DFT results

Q: What does Boltzmann equation in PET-OMat, on a structure that the potential relaxed and DFT didn't give for Sm$_2$AsPO$_8$ (Pc, #7) (temperature: 300)?
A: The ratio of coherences' conductivity κ$_C$ to total lattice thermal conductivity at room temperature (Boltzmann equation, machine-learned force field) is 21 %, the Γ$_{4ph}$/Γ$_{total}$ of heat-carrying modes (300 K, BTE, ML potential) is 8 %, the phonon mean-free-path at a normalised accumulated thermal conductivity of 0.5 at room temperature (Peierls–Boltzmann equation, ML interatomic potential) is 12.5 nm, the MLIP lattice thermal conductivity in the a direction at room temperature from the phonon BTE is 1.62 W/m-K, the κ$_L$ along b at room temperature (BTE, MLIP) is 1.68 W/m-K and the c-axis lattice thermal conductivity at room temperature from the Boltzmann transport equation with a machine-learned potential is 1.81 W/m-K.